Calculated properties

We ran r²SCAN on diffusion of interstitial germanium in bixbyite scandium(III) oxide (path: the lowest for long-range travel, charge 0) (remark: a rival form or path lies close; not checked against measurements) and found that its migration barrier at a hydrostatic volumetric strain of -1.5% is 1.470 eV, its migration barrier at a hydrostatic volumetric strain of +1.5% is 1.299 eV, its Em at -2% biaxial (001) in-plane strain, most favourable orientation is 1.233 eV, its diffusion barrier for the most favourable orientation under uniaxial [110] loading, strain -1% is 1.313 eV and its diffusion barrier for the most favourable orientation under uniaxial [110] loading, strain +1% is 1.333 eV.